Relaxed structures from a DFT study of the reaction Nb(CH3)3Cl2* → Nb(CH3)3Cl* + Cl* on Si-terminated NbSi2(10-12) precovered with 3.3 N(CH3)2 per nm²

They can include metastable forms and reference structures, such as a clean host or a free molecule. Learned potentials proposed many of the starting structures, and made any amorphous part.

A slab (C10H30N5Nb27Si60), relaxed in rev-vdW-DF2 with the first 45 atoms held:
132
Lattice="14.3393 0 0 -4.658 10.7008 0 0 0 25" pbc="T T F"
Si 10.837 1.617 6
Si 6.56 2.243 6.037
Si -0.275 5.184 6
Si 9.787 5.81 6.037
Si 2.952 8.751 6
Si -1.325 9.377 6.037
Si 13.782 0.504 6.487
Si 2.67 4.071 6.487
Si 5.897 7.638 6.487
Nb 8.364 0.541 6.881
Si 4.105 1.081 6.863
Nb 11.592 4.108 6.881
Si 7.332 4.648 6.863
Nb 0.479 7.674 6.881
Si 10.559 8.215 6.863
Nb 0.284 2.986 7.313
Nb 3.511 6.553 7.313
Nb 6.738 10.12 7.313
Nb 1.702 0.082 7.744
Nb 4.929 3.648 7.744
Nb 8.156 7.215 7.744
Si 9.119 3.031 7.763
Si -1.993 6.598 7.763
Si 1.234 10.165 7.763
Si 12.238 1.901 8.138
Si 1.126 5.468 8.138
Si 4.353 9.035 8.138
Si 6.803 2.023 8.588
Si 2.526 2.649 8.626
Si 10.03 5.59 8.588
Si 5.753 6.216 8.626
Si -1.082 9.157 8.588
Si 8.981 9.783 8.626
Si 9.748 0.911 9.076
Si -1.364 4.478 9.076
Si 1.863 8.045 9.076
Nb 4.331 0.947 9.47
Si 0.071 1.487 9.451
Nb 7.558 4.514 9.47
Si 3.298 5.054 9.451
Nb 10.785 8.081 9.47
Si 6.525 8.621 9.451
Nb 10.589 3.393 9.901
Nb -0.523 6.96 9.901
Nb 2.704 10.526 9.901
Nb 12.004 0.505 10.3
Si 5.093 3.446 10.308
Nb 0.891 4.062 10.301
Si 8.318 6.986 10.307
Nb 4.118 7.627 10.302
Si -2.807 10.555 10.302
Si 8.224 2.287 10.712
Si 11.438 5.854 10.726
Si 0.34 9.418 10.717
Si 1.71 6.616 11.137
Si 4.942 10.178 11.145
Si 12.841 3.058 11.193
Si 5.963 6.016 11.217
Si 9.166 9.571 11.226
Si 2.7 2.466 11.299
Si 5.723 1.325 11.742
Si 8.958 4.903 11.746
Si -2.181 8.453 11.73
Nb 0.322 1.371 12.011
Nb 3.557 4.979 11.985
Nb 6.775 8.511 12.021
Si 10.4 1.889 12.18
Si -0.711 5.461 12.189
Si 2.536 9.026 12.188
Nb 3.33 0.205 12.356
Nb 6.576 3.797 12.378
Nb 9.781 7.355 12.396
Si 12.239 0.331 12.888
Nb 7.958 0.828 12.898
Si 1.09 3.853 12.931
Nb 11.221 4.358 12.889
Si 4.376 7.421 12.929
Nb 0.063 7.971 12.895
Si 7.347 6.224 13.195
Si -3.748 9.799 13.168
Si 4.155 2.758 13.266
Si 1.866 6.255 13.518
Si 5.128 9.846 13.531
Si 8.822 3.225 13.573
Si -2.308 6.751 13.59
Si 0.924 10.338 13.588
Si 13.014 2.55 13.825
N 6.75 0.281 14.874
N 9.92 3.875 14.888
N -1.208 7.502 14.868
N 3.696 2.745 14.958
H 3.222 0.706 15.062
H 9.164 5.854 15.09
H 2.757 8.965 15.124
H -2.187 9.372 15.103
H 10.584 1.879 15.234
H 6.087 2.276 15.212
H -0.381 5.584 15.177
H 13.081 0.016 15.313
H 4.397 4.699 15.298
H 1.875 1.777 15.51
N -0.798 2.07 15.456
C 2.972 1.652 15.574
C 9.517 5.025 15.716
C -1.688 8.609 15.711
C 2.58 9.868 15.722
C 6.446 1.411 15.774
C 10.354 2.793 15.798
C 3.763 3.939 15.779
C -0.648 6.47 15.762
H 0.233 3.857 15.86
H 2.76 4.39 15.94
C 13.302 0.782 16.073
H -0.831 9.074 16.229
H 3.524 10.166 16.207
H 7.37 1.693 16.307
H 11.251 3.112 16.349
H 10.39 5.377 16.294
H 0.257 6.857 16.261
C -0.308 3.062 16.394
H 8.712 4.741 16.42
H 5.686 1.121 16.524
H 9.554 2.565 16.528
H -1.39 6.18 16.531
H -2.407 8.241 16.467
H 1.833 9.633 16.504
H -0.144 0.451 16.637
H 3.258 1.543 16.639
H 12.448 0.805 16.784
H 4.188 3.699 16.773
H -1.11 3.535 17
H 0.401 2.595 17.101
